{"formula": "YCu4Al2", "sg": "I4/mmm", "case": "(101) surface, 11.9 Å film", "xc": "vdW-DF3-opt2", "WF [eV]": 4.86}
{"formula": "Nb₆Cr₇ (10-11)", "sg": "#166", "case": "d_slab = 8.3 Å", "xc": "PBEsol", "WF [eV]": 4.02}